Calculated properties

Task: estimate the r2SCAN+rVV10 result for 3R-NbS2.
Answer: density 4.40 g/cm^3 and decomposition energy ΔE_d (compound minus competing phases) 0 meV atom⁻¹
Measurements on NbS2 (R3m) find a density of 4.4 g/cm³ (rhombohedral, 298 K).

Q: What does DFT (r2SCAN) give for Ge3O14TiY4 (R-3m, No. 166)?
A: The modulus of rigidity (G) is 121 GPa and the Young's modulus (Y) is 306 GPa.

Q: What does r2SCAN+rVV10 give for CaHfSe6Y2 (Fdd2, No. 43)?
A: The surface selenium vacancy formation energy is 3.70 eV.

Task: estimate the DFT (r2SCAN) result for KNi10Ge5 (P4/m).
Answer: ΔH_f -0.2 eV/atom

Q: What does hybrid DFT (HSE06) give for CuZn14Hf13O42 (P1) (remark: the magnetic order is undecided)?
A: The highest magnetic moment on any atom is 0.56 Bohr magnetons and the spontaneous magnetization is 0.01 T.

Q: What does DFT (r2SCAN) give for a NTa2Zn(0001) slab (P-3m1, No. 164)?
A: The E_vac − E_F is 4.2 eV.

Task: estimate the DFT (r2SCAN) result for Hf3KN4 (R-3m, No. 166).
Answer: modulus of rigidity (G) 104 GPa and Young's modulus (Y) 257 GPa

Task: estimate the DFT (r2SCAN) result for Ga7Mn7Ni2 (Pmm2, No. 25).
Answer: bulk modulus 105 GPa